| Compound | System | Method | Remark | Result |
|---|---|---|---|---|
| tetragonal polymorph of ZrO₂ (P42/nmc) with 6.25% of its cation sites taken by Y and 6.25% by Nb | stress-free, one quasi-random Zr28Y2Nb2O64 cell | r²SCAN | the same calculation in r2SCAN+rVV10 missed its lab check | mean static k value at fixed strain 48.6; minimum principal value of the static relative permittivity tensor at fixed strain 19.9; intermediate principal static κ at fixed strain 60.0; largest principal static relative permittivity ε^S 66.0 |
| (110)-oriented SrTiO₃/SrZrO₃ perovskite superlattice | 1 and 1 cation planes in turn, stress-free, space group P21, pseudocubic axes a ≤ b, single domain at 0 K and fixed strain | r2SCAN+rVV10 with PBEsol's Born charges and ε∞ | this method missed its lab check; the cell is polar, so this may be a frozen ferroelectric's response; omits the quantum motion that keeps real SrTiO3 non-polar | mean zero-frequency dielectric permittivity ε(0) 42.9; out-of-plane static dielectric constant 58.3; static κ along the a axis 52.8; static ε_r along b 49.9; static permittivity ε_c 26.1 |
| polar orthorhombic (Pca21) Hf₀.₅Zr₀.₅O₂ with Cr on 18.8% of the cation sites and compensating vacancies on 4.69% of the O sites | stress-free, one quasi-random Hf13Zr13Cr6O61 cell | DFT-LDA | - | mean static k value at fixed strain 23.3; ε_11^S (static, a = long axis) 20.5; static dielectric tensor component ε_22 at constant strain 24.1; static dielectric constant parallel to the polarization axis c at constant strain 25.3 |
| polar orthorhombic (Pca21) ZrO2 with Mg on 3.12% of the cation sites and compensating vacancies on 1.56% of the O sites | (111) film at -2% biaxial strain, one quasi-random Zr31MgO63 cell | GGA-PBEsol | not checked against measurements | mean static k value at fixed strain 25.3; through-thickness static dielectric constant at fixed strain 26.9; mean optical dielectric constant 5.43; ε_11^S (static, a = long axis) 21.3; static dielectric tensor component ε_22 at constant strain 26.3; static dielectric constant parallel to the polarization axis c at constant strain 28.2 |
| rutile cell of 8 TiO₂ formula units with 2 Ti replaced with Al and 1 O atom removed | lowest arrangement found, (110) film clamped to the lattice of IrO2, space group Cm, the ideal rutile cell's axes a ≤ b, single domain at 0 K and fixed strain | DFT-LDA | the same calculation in r2SCAN+rVV10 missed its lab check; the cell is polar, so this may be a frozen ferroelectric's response; undoped rutile TiO2 comes out much too soft | mean zero-frequency dielectric permittivity ε(0) 38.1; static dielectric constant perpendicular to the film 32.5; static κ along the a axis 37.9; static ε_r along b 37.9; static permittivity ε_c 38.7 |
| anatase TiO2 with 1 Ce for Ti in 16 formula units | stress-free, space group C2, the ideal anatase cell's axes a ≤ b, single domain at 0 K and fixed strain | r2SCAN+rVV10 with PBEsol's Born charges and ε∞ | this method missed its lab check; the cell is polar, so this may be a frozen ferroelectric's response | mean zero-frequency dielectric permittivity ε(0) 61.4; static κ along the a axis 76.0; static ε_r along b 76.0; static permittivity ε_c 32.2 |
| anatase TiO2 with 1 Mg for Ti and 1 interstitial Mg in 8 formula units | lowest arrangement found, stress-free, space group P1, the ideal anatase cell's axes a ≤ b, single domain at 0 K and fixed strain | DFT-LDA | the same calculation in r2SCAN+rVV10 missed its lab check; the cell is polar, so this may be a frozen ferroelectric's response | mean zero-frequency dielectric permittivity ε(0) 41.1; static κ along the a axis 45.8; static ε_r along b 50.1; static permittivity ε_c 27.5 |
| vacancy-containing CaTiO₃ perovskite (1 Ti-site and 2 O-site vacancies in 8 formula units) | lowest arrangement found, stress-free, space group P1, pseudocubic axes a ≤ b ≤ c, single domain at 0 K and fixed strain | GGA-PBEsol | the same calculation in r2SCAN+rVV10 missed its lab check; the cell is polar, so this may be a frozen ferroelectric's response; r2SCAN+rVV10 overestimates undoped CaTiO3's permittivity | mean zero-frequency dielectric permittivity ε(0) 81.0; static κ along the a axis 72.7; static ε_r along b 84.0; static permittivity ε_c 86.3 |
| polar Pca2₁ Hf₀.₅Zr₀.₅O₂ with cation-site La and anion-site F fractions of 3.12% and 1.56% respectively | stress-free, one quasi-random Zr16Hf15LaO63F cell | DFT-LDA | - | mean static k value at fixed strain 23.2; ε_11^S (static, a = long axis) 20.3; static dielectric tensor component ε_22 at constant strain 25.3; static dielectric constant parallel to the polarization axis c at constant strain 23.8 |
| Mg-substituted m-phase Hf₀.₅Zr₀.₅O₂ (P21/c) with a Mg cation fraction of 9.38% and a compensating O-vacancy fraction of 4.69% | stress-free, one quasi-random Zr15Hf14Mg3O61 cell | GGA-PBEsol | - | mean static k value at fixed strain 18.2; minimum principal value of the static relative permittivity tensor at fixed strain 15.9; intermediate principal static κ at fixed strain 19.0; largest principal static relative permittivity ε^S 19.7 |
| In-substituted m-phase HfO₂ (P21/c) with an In cation fraction of 6.25% and a compensating O-vacancy fraction of 1.56% | stress-free, one quasi-random Hf30In2O63 cell | r²SCAN | - | mean static k value at fixed strain 17.4; minimum principal value of the static relative permittivity tensor at fixed strain 14.4; intermediate principal static κ at fixed strain 18.1; largest principal static relative permittivity ε^S 19.5 |
| rutile TiO2 with 2 Lu for Ti and 1 O vacancy in 16 formula units | lowest arrangement found, stress-free, space group P1, the ideal rutile cell's axes a ≤ b, single domain at 0 K and fixed strain | r2SCAN+rVV10 with PBEsol's Born charges and ε∞ | this method missed its lab check; the rutile cell can't hold a distortion that may lower it; the cell is polar, so this may be a frozen ferroelectric's response; undoped rutile TiO2 comes out much too soft | mean zero-frequency dielectric permittivity ε(0) 110; static κ along the a axis 63.0; static ε_r along b 66.6; static permittivity ε_c 200 |
| Y-doped tetragonal (P42/nmc) HfO₂ with Y on 6.25% of cation sites and compensating vacancies on 1.56% of O sites | clamped to the polar phase's (111) plane at -2% biaxial strain, in its own lowest orientation, one quasi-random Hf30Y2O63 cell | GGA-PBEsol | the same calculation in r2SCAN+rVV10 missed its lab check; the tetragonal cell is distorted, and is tetragonal only on average | mean static k value at fixed strain 30.4; static permittivity normal to the film at fixed strain, with its fourfold axis at about 55° to the film's normal 27.7; minimum principal value of the static relative permittivity tensor at fixed strain 19.4; intermediate principal static κ at fixed strain 32.1; largest principal static relative permittivity ε^S 39.6 |
| Er-substituted m-phase HfO₂ (P21/c) with an Er cation fraction of 6.25% and a compensating O-vacancy fraction of 1.56% | clamped to the polar phase's (111) plane at 0% biaxial strain, in its own lowest orientation, one quasi-random Hf30Er2O63 cell | DFT-LDA | not checked against measurements; the monoclinic phase is strongly distorted | mean static k value at fixed strain 22.9; out-of-plane static dielectric constant at constant strain, long axis about 55° and twofold axis about 55° off the film normal, the normal lying in its acute angle 21.2; mean optical dielectric constant 4.92; minimum principal value of the static relative permittivity tensor at fixed strain 16.3; intermediate principal static κ at fixed strain 21.7; largest principal static relative permittivity ε^S 30.5 |
| gallium-doped TiO₂ anatase with interstitial lithium (1 Ga in place of Ti and 1 Li_int in 16 formula units) | lowest arrangement found, stress-free, space group C2, the ideal anatase cell's axes a ≤ b, single domain at 0 K and fixed strain | r2SCAN+rVV10 with PBEsol's Born charges and ε∞ | this method missed its lab check | mean zero-frequency dielectric permittivity ε(0) 48.6; static κ along the a axis 58.8; static ε_r along b 58.8; static permittivity ε_c 28.0 |
| polar orthorhombic (Pca21) ZrO2 with Ce on 12.5% of the cation sites | (001) film at +2% biaxial strain, one quasi-random Zr28Ce4O64 cell | GGA-PBEsol | not checked against measurements | mean static k value at fixed strain 32.3; through-thickness static dielectric constant at fixed strain 34.6; mean optical dielectric constant 5.83; ε_11^S (static, a = long axis) 26.2; static dielectric tensor component ε_22 at constant strain 36.0; static dielectric constant parallel to the polarization axis c at constant strain 34.6 |